DFT results

| Crystal | Functional | Remark | Result |
|---|---|---|---|
| I4/mmm ZrAl3(101) on F-43m LiZnP(110) | r2SCAN+rVV10 with HSE06 band edges | this method failed a lab check: a barrier's change between two metals on one substrate | electron barrier height 0.783 eV; hole barrier height 1.07 eV |
| MoW on a-HfO$_2$ | DFT-r2SCAN | a learned potential made the glass; this method failed a lab check: effective work function on HfO₂ | eWF 3.90 eV |